Calculated properties

MACE-MPA-0 (machine-learned potential) run on ScBSO2 (Cc) finished: bulk modulus B0 = 116 GPa
GFN1-xTB (tight binding) run on InGa3AlP2As3 (Cm) finished: bulk modulus B0 = 65 GPa
DFT (PBEsol) run on PdS (P42/mmc) finished: bulk modulus B0 = 116 GPa
PET-MAD-S 1.6 (machine-learned potential) run on AgCuAu2Sn2 (Immm) finished: bulk modulus B0 = 89 GPa
DFT-LDA run on TaWO4 (Cmmm) finished: bulk modulus B0 = 308 GPa
DFT (PBEsol) run on MgZnAl4O8 (F-43m) finished: bulk modulus B0 = 197 GPa
PET-OMAD-S (machine-learned potential) run on HgGa2Te4 (I-42m) finished: bulk modulus B0 = 34 GPa
EAM (force field) run on AgPt3Au2 (C2) finished: bulk modulus B0 = 218 GPa
DFT (PBEsol) run on SrCaOsH6 (F-43m) finished: bulk modulus B0 = 58 GPa
DFT (r2SCAN) run on Ba2TiSnO6 (Fm-3m) finished: bulk modulus B0 = 172 GPa
MACE-MPA-0 (machine-learned potential) run on In5N2P3 (R3m) finished: bulk modulus B0 = 77 GPa
SevenNet-l3i5 (machine-learned potential) run on BaMoAsPO8 (Cm) finished: bulk modulus B0 = 54 GPa
SevenNet-l3i5 (machine-learned potential) run on Zr4Ni7Ge6 (Im-3m) finished: bulk modulus B0 = 155 GPa
DFT (PBEsol) run on GaBNP (Pmn21) finished: bulk modulus B0 = 171 GPa
MACE-MPA-0 (machine-learned potential) run on PbGe2Si3C6 (P31m) finished: bulk modulus B0 = 171 GPa
PET-MAD-S 1.6 (machine-learned potential) run on BeCdSn2P4 (I-4) finished: bulk modulus B0 = 69 GPa
MACE-MPA-0 (machine-learned potential) run on CoNiCu (P3m1) finished: bulk modulus B0 = 172 GPa
MACE-MPA-0+D3(BJ) (machine-learned potential) run on Al4B4N4AsP3 (P-6m2) (remark: doubtful: it relaxed to a cell whose proportions differ from the given one's by over 8%) finished: bulk modulus B0 = 121 GPa
PET-OMAD-S (machine-learned potential) run on Al4PSb2As (Pmm2) finished: bulk modulus B0 = 61 GPa
DFT (PBE) run on Sn2TeSe (P4/mmm) finished: bulk modulus B0 = 45 GPa
MACE-MPA-0 (machine-learned potential) run on ScInN2 (C2/m) finished: bulk modulus B0 = 162 GPa
PET-MAD-S 1.6 (machine-learned potential) run on In3GaSb3P (R3m) finished: bulk modulus B0 = 48 GPa
DFT (PBE) run on Mg3Sn (Cmmm) finished: bulk modulus B0 = 42 GPa
PET-OMAD-S (machine-learned potential) run on TaNbN2 (P-6m2) finished: bulk modulus B0 = 305 GPa
PET-OMAD-S (machine-learned potential) run on In3Sn2 (C2/m) (remark: doubtful: it relaxed to a cell whose proportions differ from the given one's by over 8%) finished: bulk modulus B0 = 45 GPa
PET-OMat-S (machine-learned potential) run on K3GaP2 (C2/c) finished: bulk modulus B0 = 14 GPa
DFT (PBE) run on Ba3Zr2SnO9 (Cmmm) finished: bulk modulus B0 = 145 GPa
SevenNet-l3i5+D3(BJ) (machine-learned potential) run on Hg3BiSbS2Cl8 (Cm) finished: bulk modulus B0 = 29 GPa
DFT (PBE) run on MgBeO2 (Cm) finished: bulk modulus B0 = 146 GPa
PET-MAD-S 1.6 (machine-learned potential) run on Al12Sb3PAs8 (Cm) finished: bulk modulus B0 = 63 GPa
PET-OMat-S (machine-learned potential) run on AuCo3Sn4 (P2/m) finished: bulk modulus B0 = 104 GPa
DFT (PBEsol) run on LaSc2BiO6 (R3) finished: bulk modulus B0 = 127 GPa